beta-brass (CuZn) in Pm-3m, Li substituting for Zn, 12.5% Li
functional: PBEsol+D3(BJ)
remark: doubtful: the k-mesh, or the interpolation on it, may be too coarse
density of electronic states g(E) within roughly 0.4 eV on either side of the Fermi level: 0.273 states/eV per atom